Simulation summary

Crystal; Space group; Functional; Volume [Å³ per atom]
Ac₄SbSi₂O₈Cl; P2₁/m, no. 11; r2SCAN+rVV10; 17.7